Simulation summary

formula & system & functional & remark & result \\
\hline
beta-Ga$_2$O$_3$ & substitutional Tc on the Ga site, charge +3, spin 1/2, on the Ga site with 4 O at a mean 1.84 Å, about Cs symmetry, nucleus: Tc with 4 O at 1.73 to 1.76 Å, part of the defect and with the most spin & r2SCAN on HSE06 geometries & not checked against measurements & C$_Q$(⁹⁹Tc) -18.4 MHz \\
Si–Ge scission in SiGe by F⁻(aq) with NH$_4$⁺(aq) (cluster model: SiH(OH)$_2$-GeH$_3$) & reactants plus 3 explicit H2O, preformed etchant complex conc. 1 M, associative mechanism & LC-ωPBE-D3(BJ)/SMD//B3LYP-D4 & this method missed its lab check & relative free energy of the product complex (PC) at 25 °C, with the sum of the isolated reactants set to zero -68.4 kJ mol⁻¹ \\